free-standing monolayer 1T-SnS2 with one S vacancy in the upper face, in a periodic sheet of 47 atoms by HSE06+rVV10 on r2SCAN+rVV10 geometries -> highest filled level relative to the vacuum (upper face) -6.47 eV, lowest empty level relative to the vacuum (upper face) -4.92 eV